Calculated properties

According to r2SCAN+rVV10, the band of the antisymmetric B-H stretch of BH2 bonded to Ge (one mode per cell) at the reacting site after the step BH3(g) → BH2* + H* (at neighbouring atoms of two dimers in one row (bare Si and bare Ge)) on clean 2×1-reconstructed Si(001) surface (cell area 2.4 nm²) (remark: the product may have lower forms) has a mean internuclear distance r of the bonds taking part in the stretch of 1.190 angstrom and a Cartesian force constant of the bonded pair projected onto the bond axis of 22.8 eV/Å². At the HSE06 level, Mg on Hf's site in monoclinic HfO2 (P21/c) (net spin 2 μB at charge +2 and 1 μB at charge +1) (remark: the same atoms are lower as another defect; the host itself traps this carrier about as well) shows a trap level Et − Ev (1+/2+) of 0.16 eV and a trap depth Ec − Et (1+/2+) of 5.56 eV. At the scalar-relativistic r2SCAN level, the isolated neutral Sc–Ta diatomic system (lowest-energy electronic state found) shows an excitation energy from the lowest to the next electron configuration found at 1.6 Å of 0.51 eV, an excitation energy from the lowest to the next electron configuration found at 1.8 Å of 0.25 eV, an excitation energy from the lowest to the next electron configuration found at 2 Å of 0.48 eV and an excitation energy from the lowest to the next electron configuration found at 2.2 Å of 0.25 eV. According to LAK on r2SCAN geometries, an In atom (bonded to 5 O at 2.03 to 2.45 Å) in a-In2O3 (non-defective cell, melt-quench realization 2) (remark: such values missed their lab check, which had only other elements; a learned potential made the glass) has a C_Q (e²qQ/h) of ¹¹⁵In of -192 MHz. At the PBEsol on HSE06 geometries level, a pair made of a hydrogen interstitial defect and an oxygen interstitial defect in 4H-SiC (P63mc) (4H polytype, charge 0, spin 1/2, about C1 symmetry, nucleus: C with 4 Si at 1.89 Å, 3.62 Å from the atom with the most spin) (remark: this charge is never the stable one) shows an isotropic ¹³C hyperfine coupling constant of 34.5 MHz, a ¹³C anisotropic hyperfine parameter b (A∥ = a + 2b) of 0.14 MHz and a local spin population from Voronoi analysis of 0.006 electrons. At the optB88-vdW//rev-vdW-DF2 level, N(CH3)3(a) → CH3N(CH2)CH3(a) + H(a) on the Ir(111) facet (remark: the same calculation in rev-vdW-DF2 missed its lab check) shows a reaction barrier measured from the adsorbed reactant of 0.88 eV and an ETS relative to the gas-phase reactant of -0.59 eV. At the RPBE//rev-vdW-DF2 level, TiN(100) slab with N/Ti termination and a CHC adsorbate layer (surface cell area 1.07 nm²) (remark: not checked against measurements; the surface itself rearranges) shows an E_f per adsorbate at 5.6 nm⁻² (average, referenced to CH4(g) and H2(g)) of 4.81 eV, an E_f per adsorbate at 7.5 nm⁻² (average, referenced to CH4(g) and H2(g)) of 4.91 eV and an E_f per adsorbate at 9.3 nm⁻² (average, referenced to CH4(g) and H2(g)) of 5.13 eV. At the PBE0-D3(BJ)//ωB97X-D3(BJ) level, the gas-phase dissociative electron attachment e⁻ + Htfac → CH3C(O)CHCCF3 + OH⁻ (parent molecule: trifluoroacetylacetone (enol)) (remark: not checked against measurements) shows a 0 K thermochemical threshold energy of 3.55 eV. According to scalar-relativistic ωB97M-V, the isolated neutral Cr–Ga diatomic system (lowest state found, classical two-body scattering using the repulsive portion of V(R), COM collision energy) (remark: not checked against measurements) has a MTCS at 100 eV of 3.61 Å², a MTCS at 300 eV of 2.16 Å², a MTCS at 1000 eV of 1.10 Å² and a MTCS at 3000 eV of 0.571 Å². At the r2SCAN+rVV10 level, tetragonal (P42/nmc) Hf0.5Zr0.5O2 with Al on 6.25% of the cation sites and compensating vacancies on 1.56% of the O sites (clamped to the polar phase's (111) plane at +1% biaxial strain, in its own lowest orientation, one quasi-random Hf15Zr15Al2O63 cell) (remark: the tetragonal cell is distorted, and is tetragonal only on average) shows an effective coordination number of oxygen of 3.1 and a mean bond length around O of 2.103 angstrom. According to rev-vdW-DF2, hydrogenation of the surface acac ligand to Hacac* by H2O*, leaving OH*, on Ni(111) (Hacac: acetylacetone (enol), acac: acetylacetonate) (remark: this method missed its lab check) has an ETS − EIS, with the reactants adsorbed separately as the initial state of 0.21 eV. According to ωB97X-D3(BJ), gaseous HfCp2Cl2⁻ (doublet, anion of: dichlorobis(cyclopentadienyl)hafnium) has a shortest Hf–C bond length (central atom to ligand) of 2.433 angstrom, a longest Hf–C distance from the central atom to a ligand of 2.543 angstrom, a distance from central Hf to ligand Cl of 2.538 angstrom, a Cl–Hf–Cl interatomic angle of 88 degrees, a minimum Cl–Hf–Cp angle of 106 degrees and a Cl-Hf-Cp angle (max.) of 107 degrees. At the RPBE level, trivalent Ge center back-bonded to two Ge atoms and one O atom near the Ge(001)/Al2O3 interface (0.3 Å into the Ge from interface 2, the lower (001) face of Ge against Al2O3, total charge 0, reaction: Ge• + H2 → Ge-H + H) (remark: one path at one site in one model; the released atom ends up bonded, not free; an end point may not be fully relaxed; more than one step, with one saddle converged; the path dips below its start; not checked against measurements) shows a forward barrier height of 0.98 eV. According to ωB97M-V//ωB97X-D3(BJ), the gas-phase reaction MoO2Br2 + SiH3OH → MoO(OSiH3)(OH)Br2 (second reactant: a molecular model of a lone silanol, in its smallest model; surface modeled: silica) (remark: not checked against measurements) has an enthalpy of reaction at 298 K of -17.0 kJ/mol, a Gibbs free energy of reaction at 100 °C and 1 bar of 43.8 kJ/mol, a Gibbs free energy of reaction at 200 °C and 1 bar of 60.7 kJ/mol, a Gibbs free energy of reaction at 300 °C and 1 bar of 77.4 kJ/mol and a Gibbs free energy of reaction at 400 °C and 1 bar of 94.0 kJ/mol. According to B2GP-PLYP-D3(BJ)//ωB97X-D3(BJ), gaseous Rh(hfac) (name: (hexafluoroacetylacetonato)rhodium) (remark: not checked against measurements; a ground state's spin is unsure) has a vertical ionization energy of 8.79 eV, an adiabatic ionization potential of 8.18 eV and an adiabatic electron affinity EA_ad of 1.41 eV. At the r2SCAN with semicore states level, an O atom (bonded to 2 Ga and 2 Zn at 1.87 to 2.42 Å) in a-InGaZnO (In:Ga:Zn = 1:3:2) (non-defective cell, melt-quench realization 5) (remark: such values missed their lab check; a learned potential made the glass) shows a NQCC C_Q for ¹⁷O of 3.26 MHz. At the HSE06 (partly with r2SCAN force constants) + T-matrix and Boltzmann transport level, a vacancy on O's site in ZnInGaO4 (R3m) (ordered model, (1 Zn + 3 In)-coordinated O site, neutral, 1e20 defects/cm³, averaged over directions) (remark: the same calculation in r2SCAN missed its lab check; the real, disordered material conducts heat much less well; a lower structure may have been missed; this charge state may not be the stable one) shows a 200 K lattice thermal conductivity of 27.2 W/m·K, a 400 K lattice thermal conductivity of 13.3 W/m·K and a 600 K lattice thermal conductivity of 8.98 W/m·K. At the r2SCAN level, an isolated [001] nanowire with a diameter of 0.77 nm, made of tungsten silicide (WSi2) (I4/mmm) (alternative non-magnetic configuration, one 27-atom W9Si18 unit per period) (remark: not relaxed again in its lowest spin state; the magnetic state may be spurious) shows a ΔE per 27-atom cell with respect to the magnetic configuration with moments of up to 0.03 μB totalling 0.3 μB of 0.003 eV. At the transition-state theory on rev-vdW-DF2//r2SCAN+rVV10 level, tetrakis(dimethylamido)titanium adsorbed on Cu2O(100) with 5.6 bridging OH/nm² (model of native copper oxide) (surface cell area 1.43 nm², p = 10 Pa) (remark: not checked against measurements) shows a log10 of the equilibrium fractional coverage by the intact molecule at 250 °C, ignoring reactions of -6.8. At the r2SCAN level, O at the coincidence interface of Cu(111) with Ta-terminated WC-type TaN(0001) (one solute atom per 0.66 nm², matched at 4:3 surface cells, rotated by 30°, TaN strained by -0.6% and -0.6%) (remark: this method missed its lab check; an idealized interface, with no sites tried inside the TaN; the host has moments that may be an artifact; the conductor would break within itself first) shows a Rice-Wang strengthening energy per solute atom (positive = strengthening, negative = embrittling), solute remaining on the TaN surface of -2.92 eV and a ΔW_sep (solute on the TaN fracture surface) of -0.70 J/m2. At the PBE0-D3(BJ)//ωB97X-D3(BJ) level, the gas-phase dissociative electron attachment e⁻ + Hguan → CH3CHNC(N(CH3)2)NHCH(CH3)2⁻ + CH3 (parent molecule: N,N'-diisopropyl-N'',N''-dimethylguanidine) (remark: not checked against measurements) shows a 0 K thermochemical threshold energy of 3.14 eV. At the HISS level, a pair made of boron replacing silicon and a germanium monovacancy in zinc-blende Si0.5Ge0.5 (F-43m) (atomically ordered alloy, net magnetization 1 μB/cell (q = 0), 0 μB/cell (q = -1)) (remark: the same atoms are lower as another defect; the spin is unsure; other motions may carry the capture; the carrier moves to other atoms on the way, and a lower barrier may exist; such barriers missed their lab check, and real ones can be far lower) shows a Marcus barrier height for hole trapping at the defect with charge -1 of 0.13 eV. According to RPBE, B2 CdSc (Pm-3m) has a unit-cell parameter a of 3.587 angstrom. In the lab, CdSc (Pm-3m) shows a = 3.513 Å (CsCl type, 298 K). According to LAK + Boltzmann transport with a constant relaxation time, Cu3Sn (P63/mmc) (r2SCAN structure) (remark: the same calculation in r2SCAN missed its lab check on Hall coefficients for a constant mean free path) has an initial slope dρ_H/dB of the ordinary Hall resistivity for B ∥ a at 295 K (negative if electron-like) of 1.21 ×10⁻¹⁰ m³/C, an ordinary weak-field Hall coefficient at 295 K with the field along the c axis (negative for electron-like carriers) of 0.701 ×10⁻¹⁰ m³/C and an orientation-averaged normal Hall coefficient at 295 K (low field, negative for n-type conduction) of 1.04 ×10⁻¹⁰ m³/C.